With DFT (r2SCAN), we obtain for Sc6Ag4AlIn (I4/mmm) (on the lattice of Sc6Cu4AlIn) a density of states N(E) averaged over approximately E<sub>F</sub> ± 0.4 eV of 0.692 states/eV per atom.
Calculations on Rh<sub>4</sub>NiPtAl<sub>6</sub> (I4/mmm) with DFT (PBEsol) yield a density of states N(E) averaged over approximately E<sub>F</sub> ± 0.4 eV of 0.415 states/eV per atom, a G<sub>VRH</sub> of 55.25 GPa, a Hill Young's modulus E<sub>H</sub> of 151.8 GPa, a highest phonon frequency at q = 0 for the cell used in the calculation of 376.1 cm⁻¹, an alloy formation enthalpy from the P4/mmm parent compounds Rh<sub>2</sub>NiAl<sub>3</sub> and Rh<sub>2</sub>PtAl<sub>3</sub> of -1.994 meV atom⁻¹ and a polycrystalline Poisson's ratio ν (Hill average) of 0.374.
With optB88-vdW, we obtain for RhInSn (Ima2) a density of states N(E) averaged over approximately E<sub>F</sub> ± 0.4 eV of 0.473 states/eV per atom.
Calculations on Ru<sub>3</sub>ZnGe<sub>2</sub> (P4/mmm) with r2SCAN+SOC yield a density of states N(E) averaged over approximately E<sub>F</sub> ± 0.4 eV of 0.625 states/eV per atom.
Calculations on HfPt<sub>4</sub>Se<sub>9</sub>Te (P3m1) (+2.4% biaxial strain in the (0001) plane) with DFT-LDA yield a density of states N(E) averaged over approximately E<sub>F</sub> ± 0.4 eV of 0.301 states/eV per atom.
With DFT (r2SCAN), we obtain for Ti<sub>3</sub>Ta<sub>3</sub>C<sub>4</sub>N<sub>2</sub> (P4mm) a density of states N(E) averaged over approximately E<sub>F</sub> ± 0.4 eV of 0.340 states/eV per atom.
With mTASK, we obtain for BaSr<sub>2</sub>NbSn<sub>2</sub>O<sub>9</sub> (P3m1) (remark: doubtful: a missing or small moment may come from starting with too little spin, or none) a density of states N(E) averaged over approximately E<sub>F</sub> ± 0.4 eV of 0.341 states/eV per atom.
Calculations on Ag<sub>2</sub>BrCl<sub>3</sub> (Pm) with HSE06+D3(BJ) yield a density of states N(E) averaged over approximately E<sub>F</sub> ± 0.4 eV of 0.519 states/eV per atom.
Calculations on La<sub>6</sub>Ge<sub>2</sub>Se<sub>3</sub>S (C2) with DFT-LDA yield a density of states N(E) averaged over approximately E<sub>F</sub> ± 0.4 eV of 0.399 states/eV per atom.
Calculations on AgInTe<sub>2</sub> (C2/m) with DFT (PBEsol) yield a density of states N(E) averaged over approximately E<sub>F</sub> ± 0.4 eV of 0.493 states/eV per atom and a highest phonon frequency at q = 0 for the cell used in the calculation of 128.6 cm⁻¹.
Calculations on Y<sub>2</sub>SiGe<sub>3</sub> (C222<sub>1</sub>) with rev-vdW-DF2 yield a density of states N(E) averaged over approximately E<sub>F</sub> ± 0.4 eV of 0.371 states/eV per atom.
Calculations on Ta3CN2 (Ima2) with DFT (PBEsol) yield a density of states N(E) averaged over approximately E<sub>F</sub> ± 0.4 eV of 0.234 states/eV per atom.